{"compound": "B2 Ge1 Mg1 N4", "space_group": "I4̄2m, tetragonal", "system": "at 8 GPa", "method": "hybrid DFT (HSE06)", "computed min. direct gap [eV]": 4.541}
{"compound": "HfTi2SiO8", "space_group": "Imm2", "system": "on the lattice of HfTi2GeO8", "method": "optB88-vdW", "computed energy gap [eV]": 1.67}
{"compound": "Ag2 In1 Sn3", "space_group": "Fmm2, orthorhombic", "method": "DFT-PBEsol", "density of states within about 0.4 eV of the Fermi energy [states/eV per atom]": 0.399}
{"compound": "CrCo5", "space_group": "P4/mmm", "method": "r2SCAN+rVV10", "density of states within about 0.2 eV of the Fermi energy [states/eV per atom]": 0.813, "spin polarisation near the Fermi level [%]": -24.06, "largest local spin magnetic moment μ_spin [μ_B]": 1.920}
{"compound": "LuAuO2", "space_group": "P63/mmc", "method": "r2SCAN+rVV10", "ΔE_f [eV per atom]": -2.45}
{"compound": "MoSi2-type Au₂Al", "system": "+1% biaxial strain in the (001) plane", "method": "EAM (force field)", "lowest zone-centre optic mode frequency (negative when imaginary) [cm^-1]": 93.67}
{"compound": "ordered Si₀.₃Ge₀.₇", "space_group": "R3m, rhombohedral", "method": "DFT (r2SCAN)", "lowest zone-centre optic mode frequency (negative when imaginary) [cm^-1]": 52.17}
{"compound": "Hg4 Se2 Te3 Zn1", "space_group": "R3m, rhombohedral", "system": "-3% biaxial strain in the (11-20) plane", "method": "PET-OMat-S+D3(BJ) (machine-learned potential)", "atomic volume [Å³ per atom]": 30.6}
{"compound": "Al3 In2 P4 Sb1", "space_group": "R3m, rhombohedral", "system": "+2% biaxial strain in the (11-20) plane", "method": "r2SCAN+D3(BJ)", "computed min. direct gap [eV]": 0.678}
{"compound": "Ba2 Ga1 Hg3", "space_group": "Pmm2, orthorhombic", "method": "DFT-PBEsol", "atomic volume [Å³ per atom]": 29.5}
{"compound": "Be2 S1 Se3 Zn2", "space_group": "Cm, monoclinic", "method": "DFT (r2SCAN)", "lowest zone-centre optic mode frequency (negative when imaginary) [cm^-1]": 66.51, "mean high-frequency relative permittivity": 5.798, "mean long-wavelength refractive index": 2.408}
{"compound": "K2 O4 S1", "space_group": "I4/mmm, tetragonal", "measured": "K2 O4 S1 (arcanite, Pnma): formation enthalpy -1437.8 kJ/mol (298 K)", "method": "hybrid DFT (HSE06)", "ΔE_f [eV per atom]": -0.90}
{"compound": "Au1 Mo1 V2", "space_group": "P4/mmm, tetragonal", "method": "DFT-PBEsol", "remark": "doubtful", "ρλ figure of merit for c-axis transport [10⁻¹⁶ Ω m²]": 7.573}
{"compound": "Y2Rh6BC", "space_group": "Fm-3m", "method": "MS1", "density of states within about 0.2 eV of the Fermi energy [states/eV per atom]": 0.574}
{"compound": "Ca1 O6 Pb2 W1", "space_group": "C2/m, monoclinic", "method": "MACE-MPA-0 (machine-learned potential)", "bulk elastic modulus [GPa]": 107}
{"compound": "ordered Sn₀.₅Ge₀.₅", "space_group": "R3̄m, rhombohedral", "method": "SCAN", "density of states within about 0.2 eV of the Fermi energy [states/eV per atom]": 0.166, "average electron speed at the Fermi level [10⁵ m/s]": 5.547}